Computed values

Ge self-diffusion in bulk diamond-cubic Ge, with charge 0 by HSE06 (remark: not checked against measurements) → E_f(V_Ge) 3.46 eV, formation energy of the Ge self-interstitial atom (SIA) 3.77 eV